Calculated properties

r2SCAN+rVV10 gives (Sr, Ti)-codoped GaN in the rocksalt structure (4.17% and 4.17% of cation sites, respectively) (relaxed lattice parameters and positions (zero stress), one Ga44Sr2Ti2N48 SQS, no configurational averaging) a mean Bader charge of Ga of 1.73 e, a mean Bader charge of Ti of 2.11 e, a mean Bader charge of Sr of 1.42 e and a mean Bader charge of N of -1.73 e. r2SCAN+rVV10 gives zinc blende GaN co-doped with 25% Mg and 8.33% Mo on the cation sites (relaxed lattice parameters and positions (zero stress), one Ga32Mg12Mo4N48 SQS, no configurational averaging) a mean Bader charge of Ga of 1.63 e, a mean Bader charge of Mg of 1.69 e, a mean Bader charge of Mo of 2.25 e and a mean Bader charge of N of -1.70 e. r2SCAN+rVV10 predicts that (Ca, Zr) co-doped layered hexagonal GaN with 8.33% Ca and 8.33% Zr on the cation sites, layers held flat (film constrained in plane to the (0001) net of the wurtzite phase, equibiaxial strain 0%, alloy modeled by one Ga40Ca4Zr4N48 SQS) has a mean Bader charge of Ga of 1.67 e, a mean Bader charge of Ca of 1.40 e, a mean Bader charge of Zr of 2.33 e and a mean Bader charge of N of -1.71 e. r2SCAN+rVV10 predicts that zinc blende GaN co-doped with 16.7% Ca and 16.7% Sn on the cation sites (relaxed lattice parameters and positions (zero stress), one Ga32Ca8Sn8N48 SQS, no configurational averaging) has a mean Bader charge of Ga of 1.62 e, a mean Bader charge of Sn of 1.97 e, a mean Bader charge of Ca of 1.45 e and a mean Bader charge of N of -1.65 e. r2SCAN+rVV10 predicts that beryllium- and zirconium-codoped wurtzite GaN, with 25% and 25% of cation sites occupied, respectively (relaxed lattice parameters and positions (zero stress), one Ga24Be12Zr12N48 SQS, no configurational averaging) has a mean Bader charge of Ga of 1.63 e, a mean Bader charge of Be of 1.73 e, a mean Bader charge of Zr of 2.31 e and a mean Bader charge of N of -1.82 e. r2SCAN+rVV10 predicts that ZrO2:Ga (Pca2₁, 6.25% cation-site substitution, 1.56% of O sites vacant for charge balance) (lattice-matched to the polar phase's (001) plane under 0% biaxial strain, own minimum-energy orientation, cation disorder from a single Zr30Ga2O63 SQS) has a mean Bader charge of Ga of 2.01 e, a mean Bader charge of Zr of 2.69 e and a mean Bader charge of O of -1.34 e.